First-principles data

At the G0W0@ωB97X-D3(BJ)//ωB97X-D3(BJ) level, gaseous TaH2F (name: fluorodihydridotantalum) (remark: not checked against measurements) shows an E_B of occupied level 1 (numbered from the HOMO, degenerate levels grouped) of 7.9 eV, an E_B of occupied level 2 (numbered from the HOMO, degenerate levels grouped) of 8.5 eV, an E_B of occupied level 3 (numbered from the HOMO, degenerate levels grouped) of 11.0 eV, an E_B of occupied level 4 (numbered from the HOMO, degenerate levels grouped) of 11.2 eV, an E_B of occupied level 5 (numbered from the HOMO, degenerate levels grouped) of 11.9 eV and an E_B of occupied level 6 (numbered from the HOMO, degenerate levels grouped) of 12.2 eV.
According to DFT-r2SCAN, C on Si's site next to C on Si's site in beta-Si3N4 (P63/m) (net spin 0 μB at charge -2 and 1 μB at charge -3, in a metastable form at charge -2) (remark: it has rearranged away from the named sites; one charge is never the lowest (negative U); the carrier changes its orbital on the way; one vibration describes it poorly; from an extrapolated curve; such barriers missed their lab check, and real ones can be far lower) has an E_b,n (classical, CC diagram, q = -2 before capture) of 0.10 eV.
According to r²SCAN+rVV10, EtOH adsorbed on bare α-Al2O3(1-102) (coverage 0.82 per nm², intact) has a slab deformation energy of 0.39 eV, a ΔE_def of the adsorbate of 0.16 eV, an adsorbate-slab interaction energy, excluding deformation energies of -2.49 eV and a nonlocal correlation contribution to the adsorption energy (dispersion) of -0.30 eV.
At the DFT-r2SCAN level, an O atom (bonded to 4 In; 3.58 Å from the defect) at an O vacancy (charge 0; the missing O was bonded to 2 In and 1 Ga; nearest metals In at 1.7 Å, Ga at 1.9 Å, In at 2.4 Å, In at 3.4 Å and In at 3.4 Å) in amorphous In-Ga mixed oxide with a molar In-to-Ga ratio of 2:1 (remark: such values missed their lab check; a learned potential made the glass; it may ionize in a larger cell) shows an electric quadrupole coupling constant C_Q of the O-17 nucleus of 2.74 MHz and a quadrupolar asymmetry parameter η_Q of 0.83.
According to DD-r²SCAN, the Va_O–La_Zr center in ordered Hf₀.₅Zr₀.₅O₂ (Pc) (an ordered alloy, in its lowest form at each charge) (remark: not checked against measurements) has a V_rel (q = +1, E_F = VBM) of 7.8 Å3, a defect relaxation volume in charge state +1 at E_F = E_CBM of 9.9 Å3, a dE_f/dε_∥ ((001) biaxial strain, tension positive, charge state +1, E_F = E_VBM) of -116 meV/% and a strain sensitivity of the charged-state formation energy at the VBM, q = +1, uniaxial tensile stress along [100], signed per unit tensile strain of -76 meV/%.
At the r²SCAN+rVV10 level, polar orthorhombic (Pca21) ZrO₂ with Al on 3.12% of the cation sites and H on 1.56% of the anion sites (stress-free, one quasi-random Zr31AlO63H cell, uniform polarization reversal through the tetragonal structure) shows a transition-state cell volume normalised by the number of cation sites of 33.85 Å3 and a calculated bandgap (at the transition state) of 4.42 eV.
At the DD-r²SCAN level, K on Ga's site in β-Ga2O3 (C2/m) (on the Ga site with 6 O neighbours at a mean 2.00 Å, net spin 0 μB at charge 0 and 1 μB at charge -1) (remark: a lower electronic state was found; one charge is never the lowest (negative U); from an extrapolated curve; such values missed their lab check) shows a lattice relaxation energy in charge state -1, starting from the relaxed structure of charge state 0 of 4.71 eV.
At the RPBE on r²SCAN geometries level, an extra P atom in amorphous NbN (relaxed from the largest voids, mean over sites) (remark: the same calculation in r2SCAN missed its lab check; a learned potential made the glass; the glass settled further at some sites; single hops understate the barrier to diffusion) shows a smallest single-jump activation barrier of 1.19 eV and a saddle-point energy of the lowest-barrier hop relative to bulk P of 2.07 eV.